Calculated properties

Si₂CSn in Fmm2 / WC / volume per atom 18.5 Å^3/atom
TiAu2Al in Fm-3m / PET-OMAD-S (machine-learned potential) / volume per atom 16.2 Å^3/atom
PdNiSi₂ in Pmc2₁ / DFT-r2SCAN / volume per atom 13.3 Å^3/atom
GaAs₂ in Pa-3 / DFT-PBEsol / volume per atom 20.1 Å^3/atom